- ordered Zr0.75Hf0.25O2 [C2/c, No. 15]: HSE calculated bandgap energy 5.84 eV